Calculated properties

| Formula | Case | Theory | Remark | Change in the ideal tensile strength from the clean boundary's [%] |
|---|---|---|---|---|
| fcc Cu bicrystal with substitutional Se at its Σ5 (210)[001] symmetric tilt boundary | one Se atom per 0.14 nm² of GB area, tension normal to the GB at 0 K, lateral lattice parameters fixed, 30-site bicrystal, minimum width 3.6 Å, GB spacing 12 Å | DFT-PBEsol | not checked against measurements; the boundary with Se gave way in part first, so it may depend much on the loading steps; less sure, as a step didn't converge | -54.2 |